SevenNet-0 (machine-learned potential) predicts that ordered UMo$_{0.5}$W$_{0.5}$N$_{4}$ [No. 139] (remark: doubtful: the cell and its end members may not have kept one structure) has an energy of mixing from UWN4 and UMoN4 in the P4/mmm structure of -1.438 meV/atom.